{"formula": "chlorofluoromethane (CH₂ClF)", "sg": "P2₁", "xc": "HSE06", "computed band gap [eV]": 7.7}
{"formula": "ScPt2B", "sg": "P6222", "xc": "r²SCAN", "computed band gap [eV]": 0.0}
{"formula": "calcium metavanadate (CaV₂O₆)", "sg": "C2/m", "xc": "HSE06", "computed band gap [eV]": 4.5}
{"formula": "RbGd₂CuTe₄", "sg": "Cmcm", "xc": "HSE06", "computed band gap [eV]": 1.2}
{"formula": "Y₂O₂(O₂)", "sg": "C2/m", "xc": "evGW0", "computed band gap [eV]": 6.8}
{"formula": "K₂Al₂Sb₂O₇", "sg": "P3̄m1", "xc": "HSE06", "computed band gap [eV]": 4.5}
{"formula": "silicon monoselenide (SiSe)", "sg": "Cmc2₁", "xc": "r²SCAN+rVV10", "computed band gap [eV]": 0.6}
{"formula": "Lu₅Pt₄", "sg": "Pnma", "xc": "r²SCAN", "computed band gap [eV]": 0.0}